Calculated properties

HSE06 ΔSCF on r2SCAN geometries run on Ga-Zn-O in the amorphous phase (Ga:Zn at. ratio 1:2), O atom (of a hydroxyl; neighbours Zn at 1.91 Å (which has 4 O), Zn at 2.03 Å (4 O), Zn at 2.19 Å (5 O); H at 1.027 Å; 1.03 Å from the defect) at interstitial H (charge -1; as a hydroxyl; nearest metals Zn at 2.2 Å, Zn at 2.4 Å, Zn at 2.5 Å, Zn at 2.6 Å and Zn at 2.7 Å) (remark: a learned potential made the glass; metals trap two of the electrons, and in HSE06 such forms are almost never as stable as charge +1; includes a lasting rearrangement of the glass; without the cell's charged background, about 0.2 eV higher per unit of positive charge) finished: core-level O 1s binding-energy shift (relative to its element's mean in the defect-free film) = 0.51 eV
LC-ωPBE-D3(BJ)/SMD//B3LYP-D4 with no outer waters run on the aqueous equilibrium [NbO(C2O4)(OH)(H2O)2] + C2H2O4 ⇌ [NbO(C2HO4)(C2O4)(H2O)2] + H2O, ligand, in any protonation state: oxalate (remark: not checked against measurements, and ωB97M-V/SMD's mean absolute error on binding constants is 9.3 log units) finished: log10 of the equilibrium constant at 25 °C = 0.2
ωB97M-V//ωB97X-D3(BJ) run on gaseous NbPhF4, name: tetrafluoro(phenyl)niobium finished: change in the cation's energy on relaxing from the neutral's geometry = -0.36 eV, change in the anion's energy on relaxing from the neutral's geometry = -0.53 eV
a mean-field microkinetic model on RPBE//rev-vdW-DF2 (worse than guessing on published processes) run on thermal ALD of ScSi on Sc/Si-terminated ScSi(010) (axes c < a < b) from ScCl3, then SiH2Cl2, doses: 10 Pa for 2 s then 100 Pa for 10 s, with 5 s purges (remark: this model missed its lab check; the model has no silicide that is richer in Si; saturation is unsure, as dense layers rebuild the surface; no growth of ScSi; that may be false, as this functional puts deposition too far uphill) finished: net Sc growth per cycle (100 °C) = 0.00 atoms/nm², net Sc growth per cycle (200 °C) = 0.00 atoms/nm², net Sc growth per cycle (300 °C) = 0.00 atoms/nm², net Sc growth per cycle (400 °C) = 0.00 atoms/nm²